Calculated properties

crystal & symmetry & case & method & result & experimental value \\
\hline
MgRuGa$_{2}$ & Fm$\bar{3}$m & - & DFT-r2SCAN & density ρ 7.43 g/cm^3; cohesive energy per atom 3.57 eV atom⁻¹; DOS at the Fermi level 0.558 per eV per atom & - \\
HfAu$_{2}$ & I4/mmm & non-spin-polarized & DFT-r2SCAN & density ρ 17.27 g/cm^3; cohesive energy per atom 5.00 eV atom⁻¹; DOS at the Fermi level 0.533 per eV per atom & - \\
W$_{5}$Re$_{2}$O$_{22}$ & P$\bar{1}$ & - & r2SCAN+U+rVV10 & density ρ 6.97 g/cm^3; energy relative to the most stable decomposition products 38 meV atom⁻¹ & - \\
KSr$_{2}$HfTi$_{2}$ON$_{5}$ & P4/nmm & - & DFT-r2SCAN & density ρ 5.19 g/cm^3; energy relative to the most stable decomposition products 7 meV atom⁻¹; cohesive energy per atom 5.72 eV atom⁻¹ & - \\
BaPtI & Pnma & - & r2SCAN+rVV10 & density ρ 7.45 g/cm^3; energy relative to the most stable decomposition products 315 meV atom⁻¹; cohesive energy per atom 4.43 eV atom⁻¹; DOS at the Fermi level 0.13 per eV per atom & - \\
NaPtCu & Imma & - & DFT-r2SCAN & density ρ 9.60 g/cm^3; energy relative to the most stable decomposition products -20 meV atom⁻¹; cohesive energy per atom 3.81 eV atom⁻¹; DOS at the Fermi level 0.37 per eV per atom & - \\
SrBi2O4 & Pbam & - & r2SCAN+rVV10 & density ρ 6.74 g/cm^3; cohesive energy per atom 4.43 eV atom⁻¹ & SrBi2O4 (C2/m): density = 7.392 g/cm³ (from XRD lattice parameters) \\
chalcopyrite-ordered InGaAs$_{2}$ & - & - & DFT-r2SCAN & density ρ 5.45 g/cm^3; energy relative to the most stable decomposition products 9 meV atom⁻¹; cohesive energy per atom 3.15 eV atom⁻¹ & - \\